{"compound": "InCuTeS", "space_group": "I212121, orthorhombic", "system": "conduction-band electrons", "method": "HSE06+SOC", "maximum power factor per unit relaxation time (PF/τ) for Seebeck magnitudes ≥ 100 μV/K at 600 K [×10¹⁰ W/(m K² s)]": 3.5, "maximum power factor per unit relaxation time (PF/τ) for Seebeck magnitudes ≥ 100 μV/K at 900 K [×10¹⁰ W/(m K² s)]": 7.5}
{"compound": "NbS3-I", "space_group": "P-1", "system": "at 300 K", "method": "r²SCAN+rVV10", "lattice thermal conductivity along the a axis [W/m-K]": 15, "lattice thermal conductivity κ_l in the b direction [W/m-K]": 21, "phonon thermal conductivity parallel to c [W/m-K]": 1.8}